r²SCAN predicts that Pd₂HfGa [Pmmn] has an ε2 at 3 eV excluding the intraband (Drude) term of 15 and an ε2 at 5 eV excluding the intraband (Drude) term of 11.